Simulation summary

Formula, Symmetry, Theory, Formation energy [eV per atom], measured
V2AsSe2, C2/m, r2SCAN+rVV10, -0.79, -
Sr2NiGa5Si, Cmcm, DFT (PBEsol), -0.50, -
Ac4Ni5Hf4Sn3Sb2F10, P3m1, HSE06 hybrid DFT, -2.48, -
BiScSe3, P21/m, r2SCAN+rVV10, -1.19, -
NiTe2, R-3m, r2SCAN+rVV10, -0.22, "NiTe2 (P-3m1): formation enthalpy = -21 kcal/mol, or -0.304 eV/atom (298 K)"
CuScO, P-3, r2SCAN meta-GGA, -2.12, -
Ti2OSe2, P63/m, HSE06+D3, -1.86, -
Ba5Ti4Ge(BO3)10, C2/c, r2SCAN+rVV10, -3.00, -
WMn3, Cmcm, r2SCAN meta-GGA, 0.18, -
rock-salt zirconium nitride, -, r2SCAN meta-GGA, -1.94, "formation enthalpy = -368.4 kJ/mol, or -1.909 eV/atom (298 K)"
Y3MgSn2, P-3m1, r2SCAN meta-GGA, -0.58, -
CaNi3Se4, Imm2, r2SCAN meta-GGA, -0.79, -
LiBiS2, P-3m1, r2SCAN+rVV10, -0.83, -
La2AlWN5, P1, r2SCAN meta-GGA, -1.38, -
SrMn2Co2Al2Ge2, I4mm, r2SCAN meta-GGA, -0.36, -
Sc4C3, I4/mmm, r2SCAN meta-GGA, -0.49, -